DFT results

## hydroxyl-terminated hexagonal La2O3(0001) with a surface OH density of 10.0 nm⁻², band of the bend of OH bonded to three La (mixed with the bend of OH bonded to two La; the 5th highest in wavenumber of 6 such; 6 modes per cell), computational cell 1.2 nm² in area
rev-vdW-DF2 results
remark: such values missed their lab check in r2SCAN+rVV10; one of several forms of this termination
intensity-weighted mean harmonic frequency: 511 cm^-1

## gaseous W(NH2)⁺, quintet, cation of: amidotungsten
ωB97X-D3(BJ) results
vibrational wavenumber in the harmonic approximation (mode 1 out of 6, lowest first): 681 cm^-1
vibrational wavenumber in the harmonic approximation (mode 2 out of 6, lowest first): 744 cm^-1
vibrational wavenumber in the harmonic approximation (mode 3 out of 6, lowest first): 795 cm^-1
vibrational wavenumber in the harmonic approximation (mode 4 out of 6, lowest first): 1573 cm^-1
vibrational wavenumber in the harmonic approximation (mode 5 out of 6, lowest first): 3482 cm^-1
vibrational wavenumber in the harmonic approximation (mode 6 out of 6, lowest first): 3574 cm^-1

## m-hafnia, W on the Hf site complexed with an interstitial H atom (W_{Hf}–H_{i}), charge -1, C1 symmetry, local vibrational mode: the highest of 2, mainly a stretch of W-H
r2SCAN meta-GGA results
harmonic vibrational frequency: 2199 cm^-1
harmonic frequency with the defect's H replaced by D: 1561 cm^-1

## H-covered Si(001)-2×1, gain peak (mostly the Ge-H stretch of GeH bonded to three Si) in the infrared difference spectrum (after less before, reacting groups only, field normal to the surface, 20 cm-1 line width) of the step H* + H* → H2(g) (with one atom from each of two neighbouring top atoms that aren't dimerised (SiH-H and GeH-H); each site atom also has an outer H), 2.4 nm² cell
r2SCAN+rVV10 results
remark: the product may have lower forms
harmonic frequency: 2069 cm^-1

## low-cristobalite SiO2(101) (single-silanol coverage: 4.9 nm⁻²), band of the torsion of OH bonded to Si (mixed with the rock of CH3 bonded to N; the highest in wavenumber of 3 such; one mode per cell) at the reacting site after the step O-H* + SiMe2(NMe2)2 → O-SiMe(NMe2)2* + CH4, computational cell 1.6 nm² in area
rev-vdW-DF2 results
remark: such values missed their lab check in r2SCAN+rVV10; the product may have lower forms
harmonic frequency: 986 cm^-1

## β-Si3N4 in P63/m, Al on Si's site next to C on Si's site, charge 0, C1 symmetry, local vibrational mode: the 2nd highest of 3
PBEsol at r2SCAN's lattice results
harmonic vibrational frequency: 1233 cm^-1

## clean Si0.25Ge0.75(001)-2×1, band of the bend of SiH bonded to two Cl and Si (the higher in wavenumber of 2 such; one mode per cell) at the reacting site after the step SiH2Cl2(g) → SiHCl2* + H* (at the two atoms of one dimer (bare Si and bare Si)), computational cell 2.5 nm² in area
rev-vdW-DF2 results
remark: the product may have lower forms
harmonic frequency: 744 cm^-1

## hafnon (hafnium silicate), F on the O site complexed with Ti on the Hf site (F_{O}–Ti_{Hf}), charge +1, Cs symmetry, local vibrational mode: the only one, mainly a stretch of Si-F, in a phonon gap
r2SCAN meta-GGA results
remark: its lab check passed, but had no case like this
harmonic vibrational frequency: 741 cm^-1
harmonic wavenumber for ²⁸Si → ³⁰Si substitution at a site 1.65 Å from the F atom of the defect: 732 cm^-1

## bare AlN(10-10), gain peak (mostly the antisymmetric deformation of CH3 bonded to N; the higher in wavenumber of 2 such) in the infrared difference spectrum (after less before, reacting groups only, field normal to the surface, 20 cm-1 line width) of the step SiMe3(NMe2) → SiMe3* + NMe2*, 0.9 nm² cell
r2SCAN+rVV10 results
remark: the product may have lower forms
harmonic frequency: 1497 cm^-1

## gaseous SOCl2, name: thionyl chloride
ωB97X-D3(BJ) results
vibrational wavenumber in the harmonic approximation (mode 1 out of 6, lowest first): 204 cm^-1
vibrational wavenumber in the harmonic approximation (mode 2 out of 6, lowest first): 300 cm^-1
vibrational wavenumber in the harmonic approximation (mode 3 out of 6, lowest first): 369 cm^-1
vibrational wavenumber in the harmonic approximation (mode 4 out of 6, lowest first): 490 cm^-1
vibrational wavenumber in the harmonic approximation (mode 5 out of 6, lowest first): 530 cm^-1
vibrational wavenumber in the harmonic approximation (mode 6 out of 6, lowest first): 1310 cm^-1

## clean Si0.5Ge0.5(001)-2×1, band of the umbrella of SiH3 bonded to Si (one mode per cell) at the reacting site after the step SiH4(g) → SiH3* + H* (at the two atoms of one dimer (bare Si and bare Si)), computational cell 2.5 nm² in area
DFT (PBEsol) results
remark: the product may have lower forms
harmonic frequency: 805 cm^-1

## h-boron nitride, Mg on the B site complexed with an interstitial H atom (Mg_{B}–H_{i}), at the measured lattice, charge 0, Cs symmetry, local vibrational mode: the only one, mainly a stretch of N-H
r2SCAN meta-GGA results
harmonic vibrational frequency: 3354 cm^-1
harmonic frequency with the defect's H replaced by D: 2454 cm^-1
harmonic vibrational frequency with one ¹⁴N atom 1.02 Å from the defect's H replaced by ¹⁵N: 3347 cm^-1

## α-Al2O3 in R-3c, C on Al's site next to C on O's site, charge +3, C1 symmetry, local vibrational mode: the 4th highest of 4
r2SCAN meta-GGA results
remark: its lab check passed, but had no case like this; the structure may be metastable in r2SCAN; may lie within the host's longitudinal optical band
harmonic vibrational frequency: 927 cm^-1
harmonic vibrational frequency with carbon-13 substituted for both of the defect's carbon-12 atoms: 904 cm^-1
harmonic vibrational frequency with ¹⁸O substituted for ¹⁶O at an O site 1.48 Å from the defect C atom: 919 cm^-1

## GaN (gallium nitride), native N interstitial (N_{i}), charge -1, Cs symmetry, local vibrational mode: the highest of 5, mainly a stretch of N-N
HSE06 at r2SCAN's lattice results
harmonic vibrational frequency: 1120 cm^-1

## β-gallium(III) oxide in C2/m, monoclinic, Hf on the Ga site complexed with an interstitial H atom (Hf_{Ga}–H_{i}), charge 0, at a 6-fold site of Ga, Cs symmetry, local vibrational mode: the 3rd highest of 3
RPBE at r2SCAN's lattice results
harmonic frequency calculated in the 80-atom host supercell with one k-point: 1124 cm^-1

## H/Ge(110) (H-capped everywhere but the reacting site), band of the Si-H stretch of SiH bonded to Ge (mixed with the Ge-H stretch of GeH bonded to three Ge; one mode per cell) at the reacting site after the step SiH3* → SiH* + H2(g) (at two bonded surface atoms (Ge-SiH3 and Ge-H)), computational cell 1.4 nm² in area
r2SCAN+rVV10 results
remark: the product may have lower forms
harmonic frequency: 2070 cm^-1
Morse-corrected vibrational frequency: 1991 cm^-1
harmonic frequency of the deuterated isotopologue (D replacing H): 1480 cm^-1

## gaseous BFCl⁻, singlet, anion of: chlorofluoroboron
ωB97X-D3(BJ) results
vibrational wavenumber in the harmonic approximation (mode 1 out of 3, lowest first): 244 cm^-1
vibrational wavenumber in the harmonic approximation (mode 2 out of 3, lowest first): 429 cm^-1
vibrational wavenumber in the harmonic approximation (mode 3 out of 3, lowest first): 1108 cm^-1